Compound & Case & Functional & Remark & ΔΔE_TS (covered − clean, each vs. gas phase) [eV] \\
\hline
reaction IrCp(CO)2* + H* → Ir(CO)2* + CpH* on Ir(211) precovered with 5.5 H per nm² & simulation cell of 1.82 nm² in the surface plane & RPBE//rev-vdW-DF2 & the clean surface's value is doubtful; the barrier may be too low, as DFT didn't follow the whole path; only an estimate, as no saddle converged; the clean surface's cell may differ in width & 2.17 \\